DFT results

r2SCAN+rVV10 run on Cs₅S₂Cl (I4/mcm, #140) finished: magnetic moment = 0.00 μB/atom
PBE run on H₃B₇O₉ (R3, #146) finished: volume = 27.4 Å³/atom
r²SCAN run on CaCu₃S₄ (P3̄m1, #164) finished: volume = 19.0 Å³/atom
optB86b-vdW run on CsLaAc4Bi4S2 (P-3m1) finished: formation energy = -1.34 eV/atom
r2SCAN+U run on Pb₂MnWO₆ (Fm3̄m, #225) finished: volume = 13.3 Å³/atom
r²SCAN run on Pt₃O₄ (Pm3̄n, #223) finished: shear modulus = 62 GPa, Young's modulus = 171 GPa
r2SCANh run on Ag₃PS₃ (R3, #146) finished: calculated least direct gap = 2.45 eV, density = 5.12 g/cm³, energy above competing phases = 76 meV/atom
PBE force theorem run on Co₉H (I4/mmm, #139), transition: Curie finished: Curie-Weiss temperature by the force theorem = 1514 K, magnon bandwidth by the force theorem = 687 meV, spin-wave stiffness by the force theorem = 604 meV Å²
r²SCAN run on CsTl₂LaO₅ (P4/mmm, #123) finished: density = 8.08 g/cm³, energy above competing phases = 22 meV/atom, cohesive energy = 4.27 eV/atom, states at Fermi level = 0.03 per eV per atom
r2SCAN+rVV10 run on 2H-WTe₂ finished: calculated least direct gap = 1.14 eV
r2SCAN+rVV10 run on KTaS3 (Pnma) finished: volume = 23.0 Å³/atom
HSE06 run on Ba3Ga2N4 (Pnna) finished: calculated band gap = 2.66 eV
r²SCAN run on RbBaGaBi2 (Cmc21) finished: formation energy = -0.65 eV/atom
HSEsol run on KCuTe (P6₃/mmc, #194) finished: formation energy = -0.74 eV/atom
PBE run on EuPb (P4/mmm, #123) finished: density = 9.39 g/cm³, cohesive energy = 3.01 eV/atom, states at Fermi level = 0.61 per eV per atom
HSE06 with spin-orbit coupling run on Cs2CdIBr3 (P21/m) finished: band gap with spin-orbit coupling in HSE06 = 4.16 eV, spin splitting at the valence edge in HSE06 = 0.000 meV, Rashba coefficient of the valence edge in HSE06 = 0.00 eV Å, spin splitting at the conduction edge in HSE06 = 0.000 meV, Rashba coefficient of the conduction edge in HSE06 = 0.00 eV Å, valley splitting of the valence edge in HSE06 = 0.000 meV